First-principles data

Task: estimate the r2SCAN+rVV10 result for silicon- and cerium-codoped HfO2, space group Pbcn (No. 60), cation-site fractions 3.12% Si and 3.12% Ce (zero stress, one Hf30SiCeO64 special quasirandom structure (SQS)).
Answer: average AIM (Bader) charge of Si 3.30 e, average AIM (Bader) charge of Hf 2.74 e, average AIM (Bader) charge of Ce 2.43 e and average AIM (Bader) charge of O -1.37 e